Li5Br4F in R-3m by vdW-DF2 => conduction-band effective mass 0.61 m₀
ScAlO3 in P21/m by DFT (PBEsol) => conduction-band effective mass 2.23 m₀
Ba2Cd4P2SbAs in I4mm by LAK => conduction-band effective mass 0.22 m₀
ScInAl2N4 in P2/m by mBJ (remark: doubtful) => conduction-band effective mass 0.73 m₀
Cd2PbZnSe4 in I-42m by HLE17 => conduction-band effective mass 0.38 m₀
Mg4ZnCdAs4 in Cm by rev-vdW-DF2 (remark: doubtful: the gap is so narrow that the bands may be inverted) => conduction-band effective mass 0.22 m₀
Cs4AuBr3 in Cmmm by DFT (r2SCAN) => conduction-band effective mass 0.64 m₀
Sc2S2BrI in Pmm2 by HSE06+D3(BJ) => conduction-band effective mass 3.80 m₀
HgHfF6 in R-3 by AM05 (remark: doubtful: it relaxed to a cell whose proportions differ from the given one's by over 8%) => conduction-band effective mass 0.68 m₀
SrPbBrCl3 in Pmm2 by r2SCAN+rVV10 => conduction-band effective mass 0.42 m₀
ZnIn4As4S in R3m by DFT (r2SCAN) (remark: doubtful: the gap is so narrow that the bands may be inverted) => conduction-band effective mass 0.03 m₀
ZrTiHfS6 in Cm by r2SCAN+rVV10 (remark: doubtful) => conduction-band effective mass 0.78 m₀